Calculated properties

According to ωB97M-V/SMD//B3LYP-D4, the aqueous cleavage of the Si-H bond of SiH(CH3)2-H (a cluster model of hydrogen-rich SiC or SiCO) by F⁻ (with 3 extra explicit water molecules and 1 M etchant, via an associative route) (remark: this method missed its lab check; a structure keeps a stray imaginary mode) has an E_el(INT1, adduct) − E_el(separated reactants) of 23.9 kJ/mol.